DFT results

ωB97M-V//r²SCAN+rVV10 run on fluorinated α-Al2O3(0001) with 15.3 F/nm², ligand transfer F* + NbCl5 → Cl* + NbFCl4, which hands Cl to a top Al atom (originally bonded to 3 O and 3 F), 1.37 nm^2 surface supercell (remark: r2SCAN+rVV10 missed its lab check on barriers; a surface atom is also pulled from its site; the products lie above the transition state; the saddle covers only part of the step) finished: activation barrier (from the adsorbed state) = 1.88 eV, transition-state energy (relative to the separated reactants) = 1.47 eV